Simulation summary

In-Ga-Zn oxide (amorphous, 4:2:3 metal atomic ratio), Ga atom (with a share of the trapped electrons; neighbours O at 1.89, 1.91 and 1.91 Å; nearest metal Zn at 2.71 Å; 1.69 Å from the defect) at an O vacancy (charge 0; the missing O was bonded to 1 In, 1 Ga and 2 Zn; nearest metals Ga at 1.7 Å, Zn at 1.9 Å, Zn at 2.0 Å, In at 2.9 Å and Ga at 3.2 Å)
functional: r2SCAN ΔSCF
remark: not checked against measurements; a learned potential made the glass
ΔBE(Ga 2p) relative to the Ga mean in the defect-free film: -0.13 eV

ZnInGaO₄ (indium gallium zinc oxide) (R3m), interstitial Mg atom (Mgᵢ), ordered approximant, +2 charged defect, excl. free-carrier scattering, directional avg.
functional: r2SCAN + T-matrix and Boltzmann transport
remark: this method missed its lab check on dopants that give free carriers; the defect's scattering is probably a little low; the real, disordered material conducts heat much less well
κ_lat(300 K) at a defect concentration of 1×10¹⁷ cm⁻³: 24.8 W/m·K
phonon thermal conductivity at 300 K and a defect density of 1 × 10¹⁸ cm⁻³: 24.7 W/m·K
lattice thermal conductivity κ_l (300 K, 1e19 defects/cm³): 23.8 W/m·K
κ_L at 300 K with 1 × 10²⁰ defects/cm³: 19.5 W/m·K
k_L (300 K, defect conc. 1e21 cm⁻³): 11.6 W/m·K

Ta(NMe2)5 adsorbed on Si(111), with one CH3 on each top Si atom, coverage 0.87 × 10¹⁴ cm⁻², molecular state
functional: r2SCAN+rVV10
remark: not checked against measurements
adsorption energy E_ads (negative = exothermic): -0.62 eV

the gas-phase reaction BCpMe2 → BCpMe + Me
functional: a collision-limit estimate on ωB97M-V//PBE0-D3(BJ)
remark: not checked against measurements
log10 of an upper bound on the high-pressure rate constant in s⁻¹ at 200 °C: -25.9
log10 of an upper bound on the high-pressure rate constant in s⁻¹ at 300 °C: -18.1
log10 of an upper bound on the high-pressure rate constant in s⁻¹ at 400 °C: -12.7

β-Si3N4(0001) with 6.0 NH2 and 6.0 NH per nm², etch step (*N)2(*NH)Ge(NH2) + HF(g) → (*N)2(*NH)GeF + NH3(g) (HF replacing NH2; Ge in place of the reacting Si atom), 1.50 nm² cell
functional: HSE06-D3(BJ)//r2SCAN+rVV10
calculated thin-slab energy gap before the reaction step, taking surface states into account: 4.15 eV
E_HOMO (slab, before reaction, vs. vacuum): -4.89 eV
position of the slab's lowest empty level prior to reaction, with the vacuum level set to zero: -0.75 eV
calculated E_LUMO − E_HOMO of the reacted thin slab (surface states counted, any gas product removed): 4.39 eV
position of the slab's highest occupied electronic level after the step and loss of any gaseous product (vacuum level set to zero): -5.09 eV
lowest unoccupied energy level of the slab relative to vacuum after the reaction step and removal of any gaseous product: -0.70 eV

ZnO (space group P6_3mc) doped with 5.9×10²⁰ cm⁻³ of Hf replacing 1.39% of the Zn atoms, neutral dopants in a periodic supercell, undoped r2SCAN lattice parameters, without SOC
functional: LAK on r2SCAN geometries
remark: the same calculation in HSE06 missed its lab check
Drude effective mass in the c direction of the dopant-free host with the same number of electrons in rigid bands: 0.458 mₑ
optical effective mass for E ⊥ c (pure host, rigid bands, equal electron count): 0.475 mₑ

wurtzite gallium nitride (P6₃mc), Ga-site Ca (Ca(Ga)), spin magnetic moments of 1 and 0 μB in charge states 0 and -1, respectively
functional: HSE06 hybrid DFT
remark: such energies were too low in their lab check
vertical emission energy for radiative capture of an electron by the defect in charge state 0: 2.09 eV
vertical absorption energy for exciting a valence band electron to the defect at charge 0: 1.12 eV

the gas-phase reaction SiCl3OC(CH3)(CHC(CH3)(O)) → SiCl3OC(CH3)(CHCO) + CH3
functional: r2SCAN+rVV10//PBE0-D3(BJ)
remark: not checked against measurements
molar reaction enthalpy at 298 K: 351.5 kJ/mol

interstitially dissolved O at the [11̄0] symmetric tilt Σ3 (111) grain boundary in CsCl-type RuAl, 1 solute atom per 0.62 nm²
functional: GGA-PBEsol
remark: not checked against measurements; the fracture surfaces are metastable
Rice-Wang change in cleavage work per impurity atom (negative when embrittling), impurity at its minimum-energy site on either cleaved surface: -1.24 eV

free-standing (011) slab of polar orthorhombic (Pca21) Hf₀.₅Zr₀.₅O₂ with 8 cation layers, polar axis ∥ c, alternating Hf/Zr planes, 1 × (O → 2 Cl) per face per 37 Å², +/− faces from as-cut P
functional: LDA on r2SCAN+rVV10 geometries
remark: not checked against measurements; the film left that phase as it relaxed, and what it became depends on the search
excess energy normalised to surface area, averaged over both sides, taking the crystal and free HCl and H₂O at 0 K as zero: 0.768 J/m2
E_form referenced to monoclinic P21/c bulk and free molecular HCl and H₂O at 0 K: 267.8 meV per cation
vacuum level of the positively polarized surface relative to the negatively polarized surface: -0.07 eV

Σ11 (77-1)/(-5-57)[1-10] asymmetric tilt grain boundary in fcc Ir
functional: r2SCAN meta-GGA
remark: this method missed its lab check
grain boundary formation energy: 1.55 J/m2
area-normalised excess volume: 0.28 Å

interstitial O in amorphous In-Zn oxide (In:Zn = 1:3), at a site where it rests at charge 0 as a peroxide ion, with O bonded to Zn at 1.94 Å, Zn at 2.09 Å, In at 2.42 Å, and O bonded to Zn at 2.01 Å, In at 2.16 Å, Zn at 2.50 Å, Fermi level at the conduction band minimum, against ½O2
functional: DD-PBE0
remark: a learned potential made the glass; not checked against measurements, and a related check on crystals missed; a single hole may be bound too weakly; one site in one model
defect formation energy E^f[X^q] for q = -1: 0.47 eV

solid Zn(C8H17N2)2 (C8H17N2 has SMILES C=C([N-]N(C)C)C(C)(C)C), molecular solid, P1̄, 2 f.u. per primitive cell
functional: rev-vdW-DF2
calculated density: 1.226 g cm⁻³

aqueous cleavage of the Si-O bond of Si(OH)3-OCH3 (a cluster model of deposited SiO2) by F⁻, 3 extra explicit H2O, [etchant] = 1 M, associative pathway
functional: ωB97M-V/C-PCM//B3LYP-D4
remark: this method missed its lab check; the change with temperature is unreliable
decadic logarithm of the Eyring–Polanyi rate per bond in s⁻¹ at 80 °C with etchant at 1 mol dm⁻³: 1.7

a-ZrO₂/a-Al₂O₃ stack, Al atom (bonded to 4 O at 1.78 to 1.92 Å; 2.1 Å from the defect's centre; 0.1 Å into the amorphous Al2O3 from the interface) at an O vacancy (charge +2; 0.6 Å into the amorphous ZrO2 from the interface) in a stack
functional: HSE06 ΔSCF
remark: atoms' shifts narrowly missed their lab check; one small model of the interface; includes a wider rearrangement of the stack; the frozen core made Al's shifts 12% off in test molecules
Al 2p core-level shift (CLS) referenced to the same atom in the defect-free cell: 0.88 eV

formation of IrH(OH)Cl(CO)₂ from IrCl(CO)₂ and H₂O by gas-phase oxidative addition
functional: PBE0-D3(BJ)//ωB97X-D3(BJ)
remark: the same calculation in ωB97M-V missed its lab check on transition metals' reaction enthalpies
ΔH of reaction at 298 K: -34.8 kJ/mol

MoO₂F₂ + SiH₂Cl₂ → MoO₂ClF + SiH₂ClF TS (ligand exchange, gas phase), S = 0 pathway
functional: ωB97X-D3(BJ)
d(Mo–F) of the breaking bond: 2.17 Å
Mayer bond order (MBO) of the Mo–F bond being broken: 0.28
d(Si–Cl) of the breaking bond: 2.38 Å
Mayer bond order (MBO) of the Si–Cl bond being broken: 0.56
length of the forming Mo–Cl bond: 2.41 Å
Mayer bond index for the forming Mo-Cl bond: 0.67

Ba₂Mg₁₇ (R3̄m), at the r2SCAN equilibrium geometry
functional: r2SCAN + spin-orbit coupling + Boltzmann transport with a constant mean free path
remark: the same calculation in r2SCAN missed its lab check
apparent Hall density at T = 295 K based on the magnitude of the average R_H: 1.36 ×10²² cm⁻³
ratio of Hall mobility to mean free path (in nm) at 295 K: 2.09 cm²/Vs

the gas-phase reaction MnI(CO)5 → Mn(CO)5 + I
functional: a collision-limit estimate on PBE0-D3(BJ)
remark: not checked against measurements
log10 of an upper bound on the high-pressure rate constant in s⁻¹ at 200 °C: -6.2
log10 of an upper bound on the high-pressure rate constant in s⁻¹ at 300 °C: -2.1
log10 of an upper bound on the high-pressure rate constant in s⁻¹ at 400 °C: 0.7

RhCl(PF₃)₂* dissociation to Rh(PF₃)₂* + Cl* on Si/Rh(111) with 10.2 Si atoms/nm², in-plane cell area 1.57 nm²
functional: harmonic transition-state theory on optB88-vdW//rev-vdW-DF2
remark: the same calculation in rev-vdW-DF2 missed its lab check on clean surfaces' barriers; an adsorbed state may be short-lived; it may split as it lands; no saddle, as the path falls straight to the products; may be too fast, as any rise to the separated fragments isn't counted
log10(k_f/s⁻¹) at 200 °C: 9.9
log10(k_f/s⁻¹) at 300 °C: 10.3
log10(k_f/s⁻¹) at 400 °C: 10.6

NiAl (nickel monoaluminide) (Pm3̄m), molybdenum impurity atoms dissolved, Δμ_i ≤ 0 and vacancy E_f ≥ 0 as the only bounds on the rich limits, no limits from other compounds
functional: optB86b-vdW on r2SCAN geometries
remark: the same calculation in r2SCAN missed its lab check
activation energy for Al-vacancy-mediated diffusion at equilibrium under Ni-rich conditions, referenced to the most stable site: 2.65 eV
equilibrium activation energy for diffusion by the Al vacancy mechanism, relative to its most stable site (Al-rich limit): 4.92 eV

O vacancy with added N near the amorphous Al₂O₃/amorphous InGaZnO₄ interface, 0.7 Å from interface 2 on the amorphous InGaZnO₄ side
functional: r2SCAN meta-GGA
remark: one site in one model; a lower structure may be missing; includes a wider rearrangement of the stack; an unsure charge correction; not checked against measurements
binding energy E_b referenced to an isolated N atom, positive for a bound state, with the defect charge unchanged at +2: 1.70 eV
E_bind of N (isolated-atom reference, positive = stable against loss of the atom), E_F at the amorphous InGaZnO₄ VBM: 2.53 eV

atomic F adsorbed on chlorinated monoclinic HfO2(-111), with 2.3 terminal Cl and 6.9 bridging Cl per nm², coverage 0.76 per nm²
functional: r2SCAN+rVV10
net QTAIM charge of the adsorbate: -0.80 e
adsorption-induced vacuum level shift: -0.15 eV
adsorbate spin magnetic moment from Hirshfeld partitioning (absolute value): 0.00 μB

Pt(111) (clean surface), reaction [C4H9S]* + HfCl4 → Cl* + [C4H9S]HfCl3 at a full inhibitor layer of butanethiol (bound by BuSH → C4H9S* + ½ H2; 5.4 per nm²), less one molecule per cell,, at a gas pressure of 10 Pa, in a 1.67 nm² simulation cell
functional: transition-state theory on r2SCAN+rVV10
remark: not checked against measurements; no saddle was found; the products lie above the transition state; with estimated vibrations
base-10 logarithm of the reactive sticking coefficient, 250 °C: -9.1

Cu₂O(100) with 5.6×10¹⁴ cm⁻² bridging OH (copper native oxide model), reaction [C2H5O]* + Hf(NMe2)4 → NMe2* + [C2H5O]Hf(NMe2)3 (Hf(NMe2)4 = tetrakis(dimethylamido)hafnium) at a full inhibitor layer of ethanol (bound by EtOH + OH* → C2H5O* + H2O; 5.6 per nm²), A = 1.43 nm² per cell
functional: optB88-vdW//r2SCAN+rVV10
remark: not checked against measurements; a higher saddle may lie on the way; from a constrained structure, not a true saddle
energy of the transition state with respect to the separated reactants: 1.38 eV
activation energy from the adsorbed state: 2.17 eV

wurtzite zinc oxide, O vacancy (V(O)), spin magnetic moments of 1 and 0 μB in charge states +1 and 0, respectively
functional: DD-r2SCAN
remark: one charge is never the lowest (negative U); such barriers missed their lab check, and real ones can be far lower
non-radiative electron-capture barrier by Marcus theory, starting from charge state +1: 0.01 eV
classical hole capture barrier at charge 0 from the configuration coordinate diagram: 0.17 eV
Marcus barrier for valence-band hole capture by the 0 charge state: 0.12 eV

dissociative attachment process e + BI₂ → I⁻ + BI in the gas phase
functional: B2GP-PLYP-D3(BJ)//ωB97X-D3(BJ)
remark: not checked against measurements
thermochemical onset at 0 K: -0.66 eV

In-Ga-Zn oxide (amorphous, 3:1:2 metal atomic ratio), O atom (bonded to 1 In, 1 Ga and 2 Zn; 3.25 Å from the defect) at interstitial H (charge +1; as a hydroxyl; nearest metals Zn at 2.3 Å, Zn at 2.3 Å, In at 2.6 Å, In at 2.9 Å and In at 3.0 Å)
functional: LAK on r2SCAN geometries
remark: such values missed their lab check; a learned potential made the glass
electric quadrupole coupling constant C_Q of the O-17 nucleus: -2.66 MHz

bare α-quartz SiO2(0001), closed by siloxane bridges, band of the rock of CH3 bonded to N (mixed with the rock of CH3 bonded to C; rock of CH2 bonded to C and N; the lower in wavenumber of 2 such; 7 modes per cell) at the reacting site after the step Hf(NEtMe)4 → Hf(NEtMe)3* + NEtMe*, in-plane cell area of 1.4 nm²
functional: r2SCAN+rVV10
remark: such values missed their lab check in r2SCAN+rVV10; the product may have lower forms
lowest harmonic frequency in the band: 1097 1/cm
highest harmonic frequency in the band: 1133 1/cm

gas-phase reaction Al(CH3CH(CH2)CH3)Br2 → AlBr2 + CH3CH(CH2)CH3
functional: a collision-limit estimate on ωB97M-V//PBE0-D3(BJ) with Lindemann falloff
remark: not checked against measurements
log10(k_max / s⁻¹) at 300 °C in 100 Pa N₂, with k_max an upper bound on the rate constant: -10.9

H-covered Si(001)-2×1, with one P atom in the nearest like top site that isn't bonded to the site, reaction H* + H* → H2(g) (recombinative desorption) at neighbouring atoms of two dimers in one row (Si-H and Si-H), no H on P, 2.36 nm² cell
functional: r2SCAN+rVV10
remark: this method missed its lab check on barriers
ΔE‡: 2.34 eV
reverse activation barrier measured from the adsorbed final state: 0.08 eV
overall barrier height, largest energy difference between any state and a later, higher one, counting desorption: 2.34 eV

Si₃₀B₈O₇₂ glass (a borosilicate with cation ratio B:Si = 4:15), reaction B-O + HF → B-F + H-O of one molecule with one B-O bond, one site picked for a low-lying product, d(B–O) = 1.38 Å, ∠B–O–B = 130°, attacked B bound to 3 O, leaving O to 2 B
functional: PBE0-D3(BJ) on r2SCAN+rVV10 geometries
remark: barely checked against measurements; the glass is a bond-switching model; probably about 0.2 eV too low, to judge by coupled cluster on molecules
TS energy (relative to the isolated molecule and bare glass): 0.52 eV
E_a (from the molecule's lowest state next to the bond): 0.83 eV